Simulation summary

formula & symmetry & theory & volume [Å³ per atom] \\
\hline
PbMn$_{15}$O$_{4}$F$_{24}$ & Cm & r²SCAN+U & 12.4 \\